CdFrLiSeTe in C2221 by PET-MAD-S 1.6+D3(BJ) (machine-learned potential) → bulk modulus B 23 GPa
Ni3Si in I4/mmm by AM05 → mean atomic volume 10.4 A^3/atom
HgTe5Zn4 in R3m, -1.5% uniaxial strain along [1-100] by Stillinger-Weber (force field) (remark: without LO-TO splitting) → highest Γ-point phonon frequency 277 cm^-1
Ba2AgCuBi2 in P-6m2 by hybrid DFT (HSE06) → lowest zone-center optical phonon frequency (negative if imaginary) 45.66 cm^-1
D023 InPd3, -1% uniaxial strain along [001] by DFT-PBEsol → D(E) averaged from about 0.2 eV below to about 0.2 eV above EF 0.474 states/eV per atom, strain energy per atom 0.320 meV atom⁻¹, longitudinal stress in uniaxial tension (+) or compression (−) -0.679 GPa
Cd2HgSSeTe2Zn in Pmm2 by hybrid DFT (HSE06) → theoretical band gap 0.95 eV
BRh6Ti2 in Fm-3m by DFT (r2SCAN) → formation energy from the elements -0.73 eV per atom
NaNO3 (sodium nitrate) in R-3c, on the lattice of AgNO3 by hybrid DFT (HSE06) → mean NN distance 1.497 angstrom, average of the 6 shortest interatomic distances from the Na site 2.515 angstrom
Ag4InSn in P4/mmm by DFT (r2SCAN) → D(E) averaged from about 0.2 eV below to about 0.2 eV above EF 0.253 states/eV per atom
Ni2In in Fd-3m by hybrid DFT (HSE06) → formation energy from the elements 0.04 eV per atom
ClH6IO2 in R3m, -2% biaxial strain in the (0001) plane by HSE06+D3 → theoretical minimum direct energy gap 5.596 eV, strain energy per atom 1.134 meV atom⁻¹, average in-plane stress (tensile positive) -0.562 GPa
SbSeBr in P3m1 by DFT (LDA) → mean atomic volume 28.1 A^3/atom